Computed values

| crystal | system | method | remark | EB(Zr 3d5/2) (adsorbate-free surface E_vac = 0, calibrated to one experimental line) [eV] |
|---|---|---|---|---|
| (-111)-oriented monoclinic ZrO2 after surface hydroxylation (4.5 × 10¹⁴ OH/cm² in bridging sites) | surface Zr atom (bonded to 6 O; 1.8 Å below the adsorbate-free surface's top heavy atom) beside intact adsorbed Ti(NMe2)4, coverage 0.75 × 10¹⁴ cm⁻² | PBEsol ΔSCF on r²SCAN+rVV10 geometries | its lab check passed, but had no case like this; its calibration, in a metal, may not carry over; a bond of the surface opens; less sure for a transition metal in a compound | 185.91 |